Computed values

According to r2SCAN meta-GGA, cubic Fr2NiF6 (#225) has a median photon energy hν for optical transitions of 10.75 eV.
According to r2SCAN meta-GGA, trigonal HgZn7S6Se2 (#156) has a median photon energy hν for optical transitions of 6.333 eV.
At the Hartree-Fock level, monoclinic Ag4C4N4Te3S (#6) (+4.5% isotropic strain within the (001) plane) shows a median photon energy hν for optical transitions of 12.94 eV.
At the DFT (PBEsol) level, tetragonal CdHgTiSe4 (#82) shows a median photon energy hν for optical transitions of 3.043 eV.